We ran LDA on the (001) surface of ordered Sn0.5Ge0.5O2 (space group C2/m, no. 12) (7.4 Å slab) and found that its calculated min. direct gap is 2.485 eV.
We ran mBEEF on the (11-20) surface of SrMg2P2 (space group P-3m1, no. 164) (8.6 Å slab) and found that its calculated min. direct gap is 2.152 eV.
We ran HSE06 on the (110) surface of HfS (space group I4_1md, no. 109) (13.1 Å slab) and found that its calculated min. direct gap is 0.495 eV.
We ran HSEsol on a two-dimensional crystal of YHBrI (space group R3m, no. 160) (2 layers thick) and found that its calculated min. direct gap is 4.189 eV.
We ran HSE06 on the (11-20) surface of TlTaF6 (space group R-3m, no. 166) (7.8 Å slab) and found that its calculated min. direct gap is 6.502 eV.
We ran r²SCAN on the (001) surface of HfS2 (space group Fd-3m, no. 227) (7.7 Å slab) and found that its calculated min. direct gap is 1.082 eV.
When the (110) surface of ordered Sn0.25Ge0.75 (space group I-42d, no. 122) (film thickness: 4.2 Å, termination: H) is calculated with HSE06, the calculated min. direct gap is 2.608 eV.
When a (110) film of Cs2In2As2S (about 12 Å thick (on the ordered crystal's own axes), with K for the outermost Cs) is calculated with r²SCAN, the calculated min. direct gap is 1.476 eV.
When the (11-20) surface of ULa2O6 (space group P-3m1, no. 164) (3.9 Å slab) is calculated with HISS+SOC, the calculated min. direct gap is 4.301 eV.
When the (001) surface of SrV2O6 (space group C2/c, no. 15) (5.6 Å slab) is calculated with PBEsol, the calculated min. direct gap is 2.705 eV.
We ran HSEsol on a (100) film of Rb2MgHF3 (about 10 Å thick ({100} on the underlying tetragonal axes)) and found that its calculated min. direct gap is 4.704 eV.
When the (100) surface of CsLiMgS2 (space group I-4m2) (8.3 Å film) is calculated with r²SCAN+D4, the calculated min. direct gap is 3.650 eV.
We ran PBEsol on PbSnSTe (space group P2_1/m, no. 11) and found that its calculated min. direct gap is 0.513 eV.
We ran HSE06 on the (11-20) surface of Zn2In2O5 (space group R3m, no. 160) (3.4 Å slab) and found that its calculated min. direct gap is 2.514 eV.
We ran HSE06 on the (100) surface of ordered In0.5Ga0.5As (space group P-4m2, no. 115) (18.7 Å slab) and found that its calculated min. direct gap is 1.084 eV. In the lab, bulk In0.5Ga0.5As (alloy, F-43m) shows a band gap of 0.75 eV.
When the (010) surface of Sc3BiS6 (space group P2_1/m, no. 11) (3.8 Å slab) is calculated with HSE06, the calculated min. direct gap is 3.138 eV.